DFT results

DFT (r2SCAN) gives an In atom (neighbours O at 2.05, 2.13, 2.22 and 2.30 Å; H at 1.89 Å; nearest metal Ga at 2.95 Å; 1.89 Å from the defect) at an O vacancy holding one H (charge +1; as H on metal; the missing O was bonded to 2 In and 1 Zn; nearest metals In at 2.1 Å, In at 2.1 Å, Zn at 2.2 Å, In at 3.2 Å and Zn at 3.2 Å) in amorphous In-Ga-Zn oxide (In:Ga:Zn = 5:1:3) (remark: not checked against measurements; a learned potential made the glass; without the cell's charged background, about 0.2 eV higher per unit of positive charge; with the core hole its sign may differ) an initial-state In 1s core-level binding energy shift relative to the In average in the defect-free film of 1.01 eV and a change in the atom's initial-state In 1s binding energy on introducing the defect of 0.51 eV.
DFT (r2SCAN) predicts that an H atom (neighbours Ga at 1.57 Å (which has 3 O), Zn at 1.77 Å (4 O); nearest O at 2.30 and 2.52 Å; H at 2.03 Å) at an O vacancy holding two H (charge 0; as two H on metals; the missing O was bonded to 3 Ga; nearest metals Ga at 1.8 Å, Ga at 2.0 Å, Ga at 2.4 Å, Ga at 2.8 Å and Zn at 3.2 Å) in amorphous 1:4:1 indium-gallium-zinc oxide (remark: such values missed their lab check, which had only other elements; a learned potential made the glass) has a nuclear quadrupole coupling constant C_Q of ²H of 0.097 MHz and an electric field gradient asymmetry parameter of 0.13.
hybrid DFT (HSE06) predicts that a regular Si-Si bond with added H near the interface of SiO2 on Si(001) (0.2 angstroms inside the SiO₂ (amorphous) from interface 2) (remark: one site in one model; the passivant doesn't stay bonded at the defect; the defect moves or rebonds away from this site; this method missed its lab check) has an A_iso(29Si) of the atom with the highest spin population, q = 0 of -228.3 MHz.
r2SCAN+rVV10 predicts that a full inhibitor layer of butyl(dimethylamino)dimethylsilane (bound by SiMe2(nBu)(NMe2) → SiC8H20N* + ½ H2) on bare Cu(111) (1.48 nm² cell, 1.3 molecules per nm²) has a largest gap diameter with the least tightly bound molecule missing of 6.5 Å, a vdW surface coverage fraction of 0.78, a D_max of the openings in the layer of 4.0 Å and a mean h_top of the molecules, measured from the surface of 5.4 Å.
transition-state theory on rev-vdW-DF2//r2SCAN+rVV10 predicts that the reaction O-H* + Hf(MeCp)2Me(OMe) → O-Hf(MeCp)2(OMe)* + CH4 (Hf(MeCp)2Me(OMe) = methoxo(methyl)bis(methylcyclopentadienyl)hafnium) at a full inhibitor layer of acetic acid (bound by AcOH + OH* → C2H3O2* + H2O; 3.4 per nm²) on a-SiO₂ (4.1 OH/nm²) (lateral cell area 1.45 nm², under 10 Pa of gas) (remark: not checked against measurements; one patch of a glass that a learned potential made; the slab has a lower form; with estimated vibrations) has an Arrhenius activation energy of the reaction from the adsorbed state at 250 °C of 1.65 eV, a common logarithm of the forward reaction rate coefficient (per second, from the adsorbed state) at 250 °C of -4.4 and a log10 of the reactive sticking coefficient at 250 °C of -16.9.
LAK on r2SCAN geometries gives an O atom (bonded to 3 Ga; 3.08 Å from the defect) (the 2nd highest in coupling of 3 such) at an O vacancy (charge 0; the missing O was bonded to 3 Ga; nearest metals Ga at 1.3 Å, Ga at 1.8 Å, Ga at 1.9 Å, Ga at 3.2 Å and Ga at 3.4 Å) in amorphous Ga2O3 (remark: such values missed their lab check; a learned potential made the glass; includes a lasting rearrangement of the glass) a ¹⁷O quadrupole coupling C_Q (eQV_zz/h) of 5.53 MHz.
RPBE gives interstitial Zr in Zr2Si in I4/mcm (remark: the same calculation in r2SCAN missed its lab check on diffusion in compounds) a migration barrier along c of 0.50 eV and an activation energy for diffusion along c (formation + migration), stoichiometric crystal at 300 °C of 6.54 eV.
HSE06 on r2SCAN geometries gives an O atom (bonded to 4 In; 2.95 Å from the defect) at interstitial H (charge -1; as H on metal; nearest metals In at 1.8 Å, In at 2.1 Å, In at 3.1 Å, In at 3.5 Å and In at 3.7 Å) in In-Ga-O in the amorphous phase (In:Ga at. ratio 3:1) (remark: such values missed their lab check; a learned potential made the glass; usually not the lowest form at this charge; the sign means little, as η is near 1) a ¹⁷O quadrupole coupling C_Q (eQV_zz/h) of 2.66 MHz.
r2SCAN + transition-state theory with a kT/h prefactor gives a Si3≡Si• dangling bond near the HfO₂/Si(001) interface (0.7 Å into the Si from interface 2, the lower (001) face of Si against HfO2, total charge 0, reaction: Si-H → bare Si + H in a nearby bond) (remark: one path at one site in one model; the same calculation in HSE06 missed its lab check) a log10 of the forward rate constant (s⁻¹) from the ZPE-corrected barrier at 125 °C of -9.6 and a log10 of the forward rate constant (s⁻¹) from the ZPE-corrected barrier at 400 °C of -0.2.
r2SCAN+SOC + Boltzmann transport with a constant mean free path predicts that BaAu2Sn2 in P4/nmm (r2SCAN structure) (remark: the same calculation in r2SCAN missed its lab check; so anisotropic that a polycrystal's value can lie far from the mean) has a normal Hall coefficient at 295 K (low field along a, negative for n-type conduction) of 4.83 ×10⁻¹⁰ m³/C, an initial slope dρ_H/dB of the ordinary Hall resistivity at 295 K for B ∥ c (negative if electron-like) of -2.15 ×10⁻¹⁰ m³/C and a direction-averaged ordinary low-field Hall coefficient R_H at 295 K (negative for electrons) of 2.50 ×10⁻¹⁰ m³/C.
optB88-vdW//rev-vdW-DF2 predicts that a (110)-oriented surface of trimolybdenum silicide in Pm-3n (outer planes as cut: Si2/Mo2/Mo2/Mo2 at depths of 0.0/0.9/1.7/2.6 Å) (remark: not checked against measurements) has a work function Φ of 4.8 eV.
optB88-vdW//rev-vdW-DF2 gives cleavage of Rh(CH₂CHCH₂)(CO)₂* into Rh(CH₂CHCH₂)(CO)* and CO* on MnP-type RhSi(011) terminated by Si (axis convention b < a < c) (remark: this method puts whole depositions too far uphill) an energy of reaction with all species adsorbed separately of -0.30 eV.
hybrid DFT (HSE06) gives Li₃Au in Fm-3m (r2SCAN-relaxed structure) (remark: the lattice has imaginary phonons at 295 K in one or more functionals) a ρ₀ × λ, isotropic constant electron mean free path of 12.0 ×10⁻¹⁶ Ω m².
r2SCAN-D4/SMD//B3LYP-D4 gives the aqueous-phase reaction between Si(CH₃)₃(OSiF₃) and H₃PO₄ giving SiF₃(OP(O)(OH)₂) and Si(OH)(CH₃)₃ (un-ionized molecules at 1 M in pure water, without explicit solvation) (remark: checked against only a few measurements) a change in Gibbs energy on reaction at 25 °C of 36.0 kJ/mol.
hybrid DFT (HSE06) gives two H sitting in one O vacancy of amorphous In-Ga-Zn oxide having In:Ga:Zn = 3:2:1 (average over sites) (remark: a learned potential made the glass; not checked against measurements; the RPA puts such levels lower in energy) a (2+/0) charge transition level below the CBM of -0.74 eV and a +2/0 defect level depth below the conduction band edge (positive = below E_C), after any hop to a lower-energy site in each charge state of -0.68 eV.
LAK on r2SCAN geometries gives a Zn atom (bonded to 4 O; 3.69 Å from the defect) at an O vacancy holding one H (charge +1; as H on metal; the missing O was bonded to 4 Zn; nearest metals Zn at 1.7 Å, Zn at 2.1 Å, Zn at 2.7 Å, Zn at 2.7 Å and Ga at 3.2 Å) in Ga-Zn-O in the amorphous phase (Ga:Zn at. ratio 1:5) (remark: such values missed their lab check; a learned potential made the glass) a ⁶⁷Zn NMR quadrupolar coupling parameter C_Q of -19.8 MHz.
r2SCAN+rVV10 gives pseudomorphic Au on Zr(0001) an ε = (a_∥ − a_0)/a_0, with a_0 from the film's own fcc (111) of 11.5 %.
B3LYP-D4/C-PCM with no outer waters gives [Ag(C₆H₄N₃)(H₂O)](aq) (linear, singlet, ligand bound by 1 ring N; ligand, in any protonation state: benzotriazole) a bond distance from Ag to the endocyclic N atom of the ligand of 2.079 Å and an Ag–OH₂ distance of 2.174 Å.
DFT (r2SCAN) gives an In atom (with a share of the trapped electrons; neighbours O at 2.08, 2.13, 2.20 and 2.26 Å; nearest metal In at 2.82 Å; 4.81 Å from the defect) at an O vacancy holding one H (charge -1; as H on metal; the missing O was bonded to 1 In and 2 Zn; nearest metals Zn at 1.8 Å, Zn at 2.0 Å, In at 2.2 Å, In at 3.2 Å and Zn at 3.3 Å) in In-Zn-O in the amorphous phase (In:Zn at. ratio 1:2) (remark: such values missed their lab check, which had only other elements; a learned potential made the glass; it may ionize in a larger cell; metals trap two of the electrons, and in HSE06 such forms are almost never as stable as charge +1) a quadrupole coupling constant C_Q of ¹¹⁵In of 237 MHz and an electric field gradient asymmetry parameter of 0.88.
DFT (r2SCAN) gives polar orthorhombic (Pca21) Hf0.5Zr0.5O2 with Sc on 12.5% of the cation sites and compensating vacancies on 3.12% of the O sites ((111) film at -2% biaxial strain, one quasi-random Hf14Zr14Sc4O62 cell, single domain, axis 1 the long one and 3 along the polarization as counted from fluorite) (remark: not checked against measurements; the polar phase is strongly distorted) an e31 of 1.76 C m⁻², an e32 of -2.03 C m⁻², an e15 of 0.32 C m⁻² and an e24 of 1.20 C m⁻².
RPBE ΔSCF on r2SCAN+rVV10 geometries predicts that an N atom (bonded to 3 C, and to Ti of the surface) of intact adsorbed NEt3 on clean TiN(100) surface (at a coverage of 0.86/nm²) (remark: not checked against measurements; the hole is probably overscreened in this small cell) has a core-level N 1s binding-energy shift (relative to N bonded to 3 C in gaseous NEt3, after adding the adsorbate-free surface's work function) of -0.59 eV.
ωB97M-V/C-PCM//B3LYP-D4 gives the aqueous oxidation of the Ge-H bond of GeH(GeH3)2-H (a cluster model of germanium) by H2O2 with HCl (3 extra waters included explicitly, relative to the preassociated etchant at 1 M, single-step oxidation path) (remark: this method missed its lab check) a free energy of the pre-reaction complex with respect to the isolated reactants at 25 °C of 46.2 kJ/mol, a ΔG(separated reactants → TS, 25 °C) for concerted formation of Ge–O and H–O and cleavage of Ge–H and O–O of 133.8 kJ/mol and a ΔG(separated reactants → product complex) at 25 °C of -343.7 kJ/mol.
rev-vdW-DF2 predicts that the reaction (Cp)* → CHCHCHCHCH* on Ni/Si-terminated NiSi(010) (axes b < a < c) (remark: not checked against measurements; the surface itself rearranges) has an energy of reaction with all species adsorbed separately of 0.39 eV.
scalar-relativistic MP2 gives an isolated pair of neutral Zr and Pt atoms (lowest electronic state found, relative to the separate atoms) (remark: not checked against measurements; lacks spin-orbit coupling, which matters here) a pair interaction energy at an interatomic distance of 1.1 Å of 144.3 eV, a pair interaction energy at an interatomic distance of 1.2 Å of 87.52 eV, a pair interaction energy at an interatomic distance of 1.3 Å of 52.29 eV, a pair interaction energy at an interatomic distance of 1.4 Å of 30.03 eV and a pair interaction energy at an interatomic distance of 1.5 Å of 15.99 eV.